| Compound | Space group | Functional | Result | experiment |
|---|---|---|---|---|
| orthorhombic Li3TlI4 | Pmn21 | PBE | ρ_calc 3.90 g/cm^3; energy above the convex hull of competing phases 31 meV/atom; E_coh per atom 2.58 eV atom⁻¹ | - |
| monoclinic BiHgS2Cl | C2/m | vdW-DF3-opt2 | average volume per atom 26.6 Å³/atom | - |
| trigonal Li2HgSc2Te5 | P3m1 | r2SCAN+rVV10 | E_form -1.10 eV atom⁻¹ | - |
| orthorhombic Be2HCl3 | Cmcm | r2SCAN+rVV10 | ρ_calc 1.67 g/cm^3; energy above the convex hull of competing phases 40 meV/atom; E_coh per atom 3.60 eV atom⁻¹ | - |
| orthorhombic Li2S | Pnma | PBE | rigidity modulus 20 GPa; Young's modulus 52 GPa | - |
| orthorhombic Li2Ge2O5 | Ccc2 | r2SCAN | average volume per atom 12.5 Å³/atom | - |
| cubic RbK3Cl4 | Pm-3m | HSE06 | computed VBM–CBM gap 6.30 eV | - |
| rhombohedral AgLuTe2 | R-3m | HSE06 | average volume per atom 28.6 Å³/atom | - |
| orthorhombic GdPd2Si | Pnma | PBE | ρ_calc 9.13 g/cm^3; energy above the convex hull of competing phases -34 meV/atom; E_coh per atom 4.87 eV atom⁻¹; density of states at the Fermi level 0.44 per eV per atom | - |
| triclinic Mg2B2O5 | - | PET-MAD corrected by r2SCAN, by classical dynamics at 300 K | linear expansion coefficient α at room temperature from MD with a DFT-corrected force field 11.9 ppm/°C | - |
| EuH2B2O3 | P63cm | r2SCAN | maximum on-site magnetic moment 6.79 μB; μ_0M_s 1.13 T; energy change from FM to the most stable non-FM ordering 2 meV per magnetic atom | - |
| orthorhombic K3InAs2 | Ibam | r2SCAN | computed VBM–CBM gap 0.95 eV | - |
| rhombohedral Mg3NiFe2O8 | R-3m | r2SCAN+U | ρ_calc 4.33 g/cm^3; energy above the convex hull of competing phases 59 meV/atom | - |
| tetragonal RaCuSi2O6 | P4/mmm | r2SCAN+rVV10 | ρ_calc 5.10 g/cm^3; energy above the convex hull of competing phases 15 meV/atom; E_coh per atom 5.95 eV atom⁻¹ | - |
| hexagonal BaFe2Al9 | P6/mmm | r2SCAN | ρ_calc 3.76 g/cm^3; energy above the convex hull of competing phases -14 meV/atom; E_coh per atom 3.91 eV atom⁻¹; density of states at the Fermi level 0.46 per eV per atom | density 3.64 g/cm³ (single crystal, measured density) |
| tetragonal Fe2TaTe4 | P-42m | r2SCAN | maximum spin polarization of the current over all directions 0.0 %; maximum altermagnetic spin splitting 0.00 eV; average altermagnetic (AM) splitting of opposite-spin bands 0.000 eV; energy of the lowest non-altermagnetic order relative to the lowest altermagnetic order -1.9 meV per magnetic atom | - |